Q: What does revPBE give for Sc2SiGeO7 (Cm) (remark: doubtful)?
A: The hole mass (harmonic mean over directions) is 3.211 m_e.

Task: estimate the WC result for MgZnHfSnO6 (R3).
Answer: hole mass (harmonic mean over directions) 2.690 m_e

Task: estimate the mBJ result for ordered Sn0.75Si0.25O2 (Immm).
Answer: hole mass (harmonic mean over directions) 1.732 m_e

Q: What does DFT (LDA) give for Mg2BiSb3O12 (Cmm2)?
A: The hole mass (harmonic mean over directions) is 1.506 m_e.

Task: estimate the r2SCAN+D3(BJ) result for a sheet of WSSe (P-3m1) (2 layers).
Answer: hole mass (harmonic mean over directions) 0.783 m_e

Task: estimate the DFT (r2SCAN) result for SnSiGeO6 (P1).
Answer: hole mass (harmonic mean over directions) 3.750 m_e, shear modulus (Hill average) 20.12 GPa, Young's modulus (Hill average) 50.23 GPa, highest zone-centre vibration of the computed cell 1016 cm⁻¹, energy of mixing from SnGe2O6 and SnSi2O6 in the C2 structure 4.214 meV/atom and Poisson's ratio (Hill average) 0.248

Task: estimate the LAK result for AlIn2GaO6 (R3) (remark: doubtful).
Answer: hole mass (harmonic mean over directions) 1.701 m_e

Q: What does mBJ give for ordered Al0.25In0.75P0.5Sb0.5 (Cm)?
A: The hole mass (harmonic mean over directions) is 0.169 m_e.